Calculated properties

Compound & Space group & Case & Method & Remark & Mean density of states in a window of roughly ±0.4 eV centred on EF [states/eV per atom] \\
\hline
W2MoReS8 & Imm2, no. 44 & neutral antisite rhenium on the tungsten sublattice (Re_W), 24 atoms per supercell & r2SCAN+rVV10 & doubtful: the cells may differ in a second way, such as a distortion that only some of them made, so their differences needn't come from the stated change & 0.365 \\